Calculated properties

beta-gallium(III) oxide [C2/m], Pb_{Ga}, octahedral Ga site, +1 charge state by DFT-HSE06 → smallest eigenvalue of the on-site force-constant matrix of Pb 20.0 eV/Å², intermediate principal value of the onsite force-constant tensor Φ_ii of the lead atom 27.6 eV/Å², Pb self-force constant along the stiffest principal axis 32.2 eV/Å²